Calculated properties

SrMgAuAg intermetallic [#160], (11-20) surface plane, 14.0 Å film | PBEsol | density of states within about 0.2 eV of the Fermi level 0.455 states/eV per atom
Sc2PdAg intermetallic [#123], (110) surface plane, 14.1 Å film | r2SCAN (remark: doubtful: the k-mesh, or the interpolation on it, may be too coarse) | density of states within about 0.2 eV of the Fermi level 0.737 states/eV per atom
HfCu2In intermetallic [#225], (110) surface plane, 8.9 Å film | r²SCAN+SOC | density of states within about 0.2 eV of the Fermi level 0.424 states/eV per atom
WCrO4 [Cmmm], (010) surface, 13.4 Å film | PBEsol (remark: not the ground state) | density of states within about 0.2 eV of the Fermi level 0.319 states/eV per atom | largest spin moment on one atom 2.451 μB
PdCu5Zn6 [Cmmm], (010) surface, 17.2 Å film | r2SCAN | density of states within about 0.2 eV of the Fermi level 0.304 states/eV per atom
MgLa2Y intermetallic [#119] | r²SCAN+rVV10 | density of states within about 0.2 eV of the Fermi level 1.407 states/eV per atom | mean Fermi velocity 2.516 10⁵ m/s
RhCu2 intermetallic [#164] | HSE12s | density of states within about 0.2 eV of the Fermi level 0.372 states/eV per atom | mean Fermi velocity 8.045 10⁵ m/s
tantalum aluminum silicide (TaAlSi) [#153], (0001) surface plane, 6.7 Å film | r2SCAN | density of states within about 0.2 eV of the Fermi level 0.650 states/eV per atom
Mg2Pd3Sn intermetallic [#164], (10-10) surface plane, 11.7 Å film | r²SCAN+D3(BJ) | density of states within about 0.2 eV of the Fermi level 0.352 states/eV per atom
CuInSn [F-43m] | PBEsol | density of states within about 0.2 eV of the Fermi level 0.362 states/eV per atom | mean Fermi velocity 11.69 10⁵ m/s | shear modulus (Hill average) 25.31 GPa | Young's modulus (Hill average) 68.12 GPa | elastic constant C11 114.2 GPa | elastic constant C12 53.17 GPa
LaZnAl intermetallic [#44], (100) surface plane, 9.2 Å film | r2SCAN | density of states within about 0.2 eV of the Fermi level 0.650 states/eV per atom
Ti2Pd3 intermetallic [#63] | vdW-DF2 | density of states within about 0.2 eV of the Fermi level 0.900 states/eV per atom
scandium niobium carbide (ScNbC2) [#194] | PBEsol | density of states within about 0.2 eV of the Fermi level 0.166 states/eV per atom | shear modulus (Hill average) 146.9 GPa | Young's modulus (Hill average) 364.8 GPa | elastic constant C11 431.8 GPa | elastic constant C12 110.7 GPa | elastic constant C13 172.2 GPa
zirconium vanadium telluride (Zr2VTe6) [#12], two-dimensional crystal, 2 layers | r²SCAN+D3(BJ) | density of states within about 0.2 eV of the Fermi level 0.385 states/eV per atom | spin polarisation near the Fermi level 55.25 % | largest spin moment on one atom 1.912 μB
Ti3MoAl2 intermetallic [#164], (10-10) surface plane, 15.4 Å film | LDA | density of states within about 0.2 eV of the Fermi level 0.712 states/eV per atom
Mg4Pd2GaAl intermetallic [#187], (11-20) surface plane, 6.6 Å film | HSE06 | density of states within about 0.2 eV of the Fermi level 0.348 states/eV per atom
tantalum tungsten carbide (TaWC2) [#187], (11-20) surface plane, 4.4 Å film | PBEsol | density of states within about 0.2 eV of the Fermi level 0.641 states/eV per atom
Tb2Co2Al intermetallic [#71], (100) surface plane, 4.0 Å film | PBEsol | density of states within about 0.2 eV of the Fermi level 3.417 states/eV per atom | spin polarisation near the Fermi level -83.70 % | largest spin moment on one atom 5.834 μB
Ti2Nb3N5 [C2/m], (010) surface, 8.6 Å film | HSE06 | density of states within about 0.2 eV of the Fermi level 0.280 states/eV per atom
barium strontium germanide (BaSrGe3) [#63], (001) surface plane, 4.2 Å film | r2SCAN | density of states within about 0.2 eV of the Fermi level 0.575 states/eV per atom
RhAu3Cu4 intermetallic [#12], (100) surface plane, 4.0 Å film | r2SCAN | density of states within about 0.2 eV of the Fermi level 0.542 states/eV per atom
lanthanum yttrium selenide (LaY4Se5) [#166] | HSEsol | density of states within about 0.2 eV of the Fermi level 0.455 states/eV per atom
NiCu4Al2 intermetallic [#8], (010) surface plane, 8.9 Å film | LDA | density of states within about 0.2 eV of the Fermi level 0.353 states/eV per atom
Co2Sn3 intermetallic [#194], (0001) surface plane, 6.3 Å film | HSE06 (remark: doubtful) | density of states within about 0.2 eV of the Fermi level 0.309 states/eV per atom